Simulation summary

At the DFT-r2SCAN level, rhombohedral La$_{3}$Rh$_{2}$Pt$_{7}$ [R-3m, no. 166] shows a volume per atom of 19 Å³ per atom.
According to DFT-r2SCAN, the 119Sn Mössbauer spectrum of Sc2Pd4InSn [R-3m] has a Sn Mössbauer shift δ (w.r.t. CaSnO$_{3}$ or SnO$_{2}$) of 1.43 mm/s, a quadrupole splitting ΔE$_{Q}$ of Sn of -0.02 mm/s, an EFG V$_{zz}$ (Sn) of 0.185 ×10²¹ V/m² and an asymmetry parameter of the electric field gradient at Sn of 0.00.
At the DFT-r2SCAN level, orthorhombic Sr$_{2}$NiAs$_{3}$ [Fmmm, no. 69] shows a plasma frequency ω$_{p}$ of 2.74 eV, an rms band velocity at the Fermi level of 3.84 ×10⁵ m/s, a ρ$_{0}$ × λ of 28.3 ×10⁻¹⁶ Ω m², a minimum plasma frequency of 1.19 eV, a largest principal value of ω$_{p}$ of 4.13 eV and a ρλ along the most favorable axis of 13.8 ×10⁻¹⁶ Ω m².
At the r²SCAN+rVV10 level, monoclinic Ba$_{2}$AuP$_{2}$ [C2/m, no. 12] shows a ratio of absorption cross-section to particle volume for a small sphere suspended in water at wavelengths of 400 to 700 nm of 12 μm²/μm³ and a ratio of absorption cross-section to particle volume for a small sphere suspended in water at wavelengths of 700 to 1350 nm of 3.0 μm²/μm³.